First-principles data

With HSE06, we obtain for Cs2RbAl2AsSe3 [P21/m] a calculated least direct gap of 2.55 eV and a calculated band gap with spin-orbit coupling of 2.51 eV.
With HSE06, we obtain for Cs₂DyLuS₂Se₂ [#6] (remark: 4f levels left out) a calculated least direct gap of 2.65 eV and a calculated band gap with spin-orbit coupling of 2.52 eV.